Calculated properties

Within r²SCAN, the recoil ejection of H from the surface of initially bare Si(100), with buckled dimers (p(2×2)), then modified (added H: 1.7 per nm²) (kick along the outward normal to the H atom, which has 1 H-Si bond to the surface and is outermost, 1.18 nm² cell at 0 K) is found to have a hydrogen–silicon bond length to the surface before the kick of 1.49 Å and a Bader partial charge on the recoil hydrogen atom before it is kicked of -0.61 e.